Calculated properties

| compound | symmetry | method | remark | highest-frequency Γ mode without LO–TO splitting [1/cm] |
|---|---|---|---|---|
| MoTeS | R3m, no. 160 | r²SCAN+rVV10 | without LO-TO splitting | 415 |
| BaYCuTeSe2 | Cmcm | r²SCAN+rVV10 | has imaginary modes; without LO-TO splitting | 202 |
| Ba4TiIrO8 | Cmmm, no. 65 | PBEsol+U | has imaginary modes; without LO-TO splitting | 735 |
| Y2Te2S | Ibam | r²SCAN+rVV10 | without LO-TO splitting | 349 |